crystal, symmetry, theory, result
La2Cu2Zn, Cmmm, r²SCAN, Bader volume averaged over La sites 24.1 Å³; Bader volume averaged over Cu sites 19.9 Å³; Bader volume averaged over Zn sites 26.4 Å³
AgAu₂SiTe₄, I4̄2m, r2SCAN+rVV10, Bader volume averaged over Ag sites 24.6 Å³; Bader volume averaged over Au sites 28.4 Å³; Bader volume averaged over Si sites 17.7 Å³; Bader volume averaged over Te sites 34.0 Å³